## vanadium silver oxide (V2AgO6) (P-1, no. 2), neutral Va_O (site 3 of 3), supercell size: 36 atoms
r²SCAN0 results
theoretical maximum bandgap in the neighbourhood of the Fermi energy: 1.228 eV
theoretical E_LUMO − E_HOMO: 1.092 eV
net spin magnetic moment per cell: 2 μ_B
max. atomic spin moment ms: 0.593 μ_B

## Pt5Cu intermetallic (P4/mmm, no. 123), (110) face, 7.8 Å thick film
PET-OMat-S (machine-learned potential) results
surface energy σ: 1.86 J m-2

## lithium strontium arsenide (Li4SrAs2) (R-3m, no. 166)
PBEsol results
B0: 39 GPa

## MnFe2Ni9 intermetallic (Cmmm, no. 65), Ag_Ni (site 4 of 4), Ag doping level: 11.1%
PBEsol results
density of states within about 0.4 eV of the Fermi energy: 0.814 states/eV per atom
spin polarisation in the vicinity of the Fermi level: -43.01 %
net spin magnetic moment per cell: 13.89 μ_B
max. atomic spin moment ms: 3.403 μ_B

## SrAu4Zn6 intermetallic (P-6m2, no. 187), neutral Zn_Au (8-fold site), vs. pure elements, 33 atoms/cell
vdW-DF-cx results
remark: doubtful: it includes the strain energy of another functional's geometry
defect formation energy: 0.59 eV

## Ti3SiO8 (Cm, no. 8), vanadium replacing Ti (5-fold site), 1 in every 9 substituted
r²SCAN+D3(BJ)-ATM results
remark: doubtful: the result may have an error that comes from the set-up or the analysis
max. atomic spin moment ms: 0.674 μ_B

## RuRh4 (C2/m), neutral Ru-on-Rh antisite, 30-atom cell
r²SCAN results
density of states within about 0.4 eV of the Fermi energy: 1.161 states/eV per atom

## cobalt phosphosulfide (Pca21, no. 29)
r²SCAN+rVV10 results
theoretical maximum bandgap in the neighbourhood of the Fermi energy: 1.403 eV
theoretical E_LUMO − E_HOMO: 1.403 eV
observed: CoPS (pyrite-type derivative, tetragonal): band gap = 0.4 eV (298 K)

## Ca2MgRh2 (C2/m)
HSE06 results
density of states within about 0.4 eV of the Fermi energy: 0.304 states/eV per atom

## titanium vanadium oxide (Ti2VO6) (Pnnm, no. 58), (010) face, 9.9 Å thick film
r²SCAN results
valence band maximum below the vacuum level: 5.77 eV

## Zr3C2Si (P63/mmc, no. 194), neutral Vac_Si, supercell size: 36 atoms
r²SCAN results
average nearest-neighbor outward relaxation at the defect site: -0.014 Å
maximum host-atom displacement: 0.076 Å

## calcium hydride iodide, 2D sheet
MGGAC results
CBM depth below vacuum: 2.36 eV

## rubidium scandium sulfide (RbScS2) (R-3m, no. 166), (11-20) face, 11.4 Å thick film
TASK results
CBM depth below vacuum: 1.50 eV

## Sc3InN4 (C2/c)
PBEsol results
directional harmonic mean hole mass ⟨1/mh*⟩⁻¹: 0.567 mₑ

## SiSn (P4322, no. 95), (001) face, H-terminated 8.9 Å slab
HSE06 results
CBM depth below vacuum: 3.41 eV

## Bi4S3Te3 (Cm, no. 8), neutral Te_Bi (site 3 of 4), supercell size: 30 atoms
PBEsol+D3(BJ) results
remark: doubtful: the moment doesn't fit the electron count, so bands are partly filled on this k-mesh
net spin magnetic moment per cell: 0.774 μ_B
max. atomic spin moment ms: 0.232 μ_B